* amorphous In-Ga-Zn oxide (In:Ga:Zn = 1:3:6), O atom (bonded to 1 In and 2 Zn; to 1 In and 3 Zn without the defect; 3.48 Å from the defect) at an O vacancy holding two H (charge +2; as one H on metal and a hydroxyl; the missing O was bonded to 1 In, 1 Ga and 2 Zn; nearest metals Ga at 1.9 Å, Zn at 2.0 Å, Zn at 2.2 Å, In at 3.1 Å and Ga at 3.5 Å): HSE06 on r2SCAN geometries (remark: such values missed their lab check; a learned potential made the glass; the sign means little, as η is near 1) C_Q(¹⁷O) -5.01 MHz